First-principles data

Q: What does DFT (PBEsol) give for MgMn6Ga3As3 (space group P-6m2)?
A: The net magnetization is 0.97 μB/atom.